Calculated properties

low-density non-crystalline InGaZnO4 (mass density 5.24 g/cm³), In atom (bonded to 4 O; to 5 O without the defect; 2.72 Å from the defect) at an O vacancy holding two H (charge +2; as one H on metal and a hydroxyl; the missing O was bonded to 2 In and 2 Zn; nearest metals Zn at 1.9 Å, Zn at 2.0 Å, In at 2.3 Å, In at 2.7 Å and Ga at 3.5 Å) | DFT-r2SCAN (remark: such values missed their lab check, which had only other elements; a learned potential made the glass) | ¹¹⁵In nuclear quadrupole coupling constant (C_Q): -107 MHz | electric-field-gradient (EFG) asymmetry η: 0.89